{"compound": "tetragonal ordered Ga0.2Al0.8P", "space_group": "I-4", "system": "biaxially strained by -0.8% in the (001) plane", "method": "PET-OMAD-S+D3(BJ) (machine-learned potential)", "strain energy Es [meV per atom]": 0.988, "average in-plane stress (tensile positive) [GPa]": -0.989}
{"compound": "rock-salt SnSe", "space_group": "Fm-3m", "system": "-4.5% uniaxial strain along [111], other dimensions held", "method": "PET-OMat-S (machine-learned potential)", "strain energy Es [meV per atom]": 11.07, "stress along the uniaxial loading direction (positive for tension) [GPa]": -2.901}
{"compound": "tetragonal MnGaGe", "space_group": "P4/nmm", "system": "uniaxially strained by -2.4% along [100], zero transverse strain", "method": "BEEF-vdW", "remark": "doubtful", "strain energy Es [meV per atom]": 4.328, "stress along the uniaxial loading direction (positive for tension) [GPa]": -3.534}
{"compound": "rhombohedral TeO3", "space_group": "R-3c", "system": "biaxially strained by -1.5% in the (11-20) plane", "method": "PBEsol", "strain energy Es [meV per atom]": 5.096, "average in-plane stress (tensile positive) [GPa]": -4.778}
{"compound": "rhombohedral ordered Cd0.6Hg0.4S", "space_group": "R3m", "system": "under uniaxial strain of -3% in the [0001] direction", "method": "Stillinger-Weber (force field)", "strain energy Es [meV per atom]": 6.929, "stress along the uniaxial loading direction (positive for tension) [GPa]": -2.931}
{"compound": "rhombohedral Se4O9", "space_group": "R-3", "system": "(0001) biaxial strain, ε∥ = -3%, ε⊥ = 0", "method": "r2SCAN+D3(BJ)-ATM", "strain energy Es [meV per atom]": 8.977, "average in-plane stress (tensile positive) [GPa]": -4.737}
{"compound": "rhombohedral LaCuO3", "system": "under uniaxial strain of -1.2% in the [11-20] direction", "method": "MACE-MPA-0 (machine-learned potential)", "strain energy Es [meV per atom]": 0.773, "stress along the uniaxial loading direction (positive for tension) [GPa]": -1.720}
{"compound": "c-BN", "system": "uniaxially strained by +2.4% along [001], zero transverse strain", "method": "PET-MAD-S 1.6 (machine-learned potential)", "strain energy Es [meV per atom]": 7.691, "stress along the uniaxial loading direction (positive for tension) [GPa]": 17.30}
{"compound": "brookite TiO2", "space_group": "Pbca", "system": "under uniaxial strain of -1.6% in the [001] direction", "method": "PET-OMat-S+D3(BJ) (machine-learned potential)", "strain energy Es [meV per atom]": 1.749, "stress along the uniaxial loading direction (positive for tension) [GPa]": -3.162}
{"compound": "orthorhombic ordered PtSe0.5S0.5", "space_group": "Fmmm", "system": "under uniaxial strain of -0.75% in the [100] direction", "method": "OFR2", "strain energy Es [meV per atom]": 0.508, "stress along the uniaxial loading direction (positive for tension) [GPa]": -0.989}
{"compound": "TiIr7", "space_group": "Fm-3m", "system": "+2% biaxial strain in the (001) plane", "method": "GFN1-xTB (tight binding)", "strain energy Es [meV per atom]": 12.79, "average in-plane stress (tensile positive) [GPa]": 6.546}
{"compound": "rhombohedral MoPd4", "space_group": "R-3m", "system": "(0001) biaxial strain, ε∥ = +1.5%, ε⊥ = 0", "method": "SevenNet-0 (machine-learned potential)", "strain energy Es [meV per atom]": 8.460, "average in-plane stress (tensile positive) [GPa]": 5.591}